Simulation summary

Formula; System; Theory; Remark; Result
elementary step NH3* → NH2* + H* on NH-covered Ru(0001) with 5.9 preadsorbed NH per nm²; 1.02 nm² cell; optB88-vdW//rev-vdW-DF2; the same calculation in rev-vdW-DF2 missed its lab check on clean surfaces' barriers; "activation barrier from the adsorbed reactant 1.21 eV; energy of the transition state less that on the clean surface, both relative to the gas 0.18 eV"
F–H bond scission in adsorbed HF to give adatoms on carbon-precovered Mo(110) (11.6 C atoms/nm²); 1.12 nm² cell; RPBE//rev-vdW-DF2; "the surface itself rearranges; the layer rearranges into a lower form than its reference; an adsorbed state may be short-lived; the layer has a lower arrangement that the search missed; counts from the reactant's rearranged layer; the search may have missed a lower arrangement of the layer; may include a further rebuilding of the surface"; activation barrier from the adsorbed reactant 0.56 eV